## Y<sub>5</sub>PTe<sub>5</sub> (space group C2/m)
r²SCAN+rVV10 results
remark: metallic, and in good metals electrons carry most of the heat
K/μ: 1.58
v<sub>l</sub>: 4.33 km s⁻¹
shear-wave speed c<sub>s</sub>: 2.53 km s⁻¹
average acoustic velocity: 2.81 km s⁻¹
θ<sub>D</sub>: 270 K
minimum lattice thermal conductivity: 0.54 W m-1 K-1

## NiRh9Ir2 (space group P4/mmm)
r²SCAN results
net magnetization: 0.0 μ_B/atom

## CdKCl<sub>3</sub> (space group Pnma)
r²SCAN+rVV10 results
compression modulus: 27 GPa

## CuFeZrSc (space group F-43m)
r²SCAN results
Cu 3d orbital occupancy per atom: 9.6
occupied Cu 3d band centre relative to E<sub>F</sub>: -3.43 eV

## ScY<sub>2</sub>La<sub>3</sub>Te<sub>6</sub> (space group C2/m)
r²SCAN+rVV10 results
elastic stiffness C46: -14.7 GPa

## Pr<sub>2</sub>CaB<sub>10</sub>O<sub>19</sub> (space group C2)
r²SCAN results
m<sub>e</sub>*: 14.00 m_0

## Ga<sub>3</sub>Cu<sub>2</sub>Ti (space group Cmmm)
r²SCAN results
Re(ε) at 633 nm: 6.2
imaginary dielectric function ε<sub>2</sub>(633 nm): 22

## chalcopyrite InAgSe<sub>2</sub>
r²SCAN+rVV10 results
principal EFG component V<sub>zz</sub> at the Ag site: 2.29 ×10²¹ V/m²
quadrupole asymmetry parameter for silver: 0.00
principal EFG component V<sub>zz</sub> at the In site: -0.147 ×10²¹ V/m²
quadrupole asymmetry parameter for indium: 0.00
magnitude of C<sub>Q</sub>(In): 2.74 MHz
highest zero-field quadrupole resonance frequency of the In nuclei: 0.457 MHz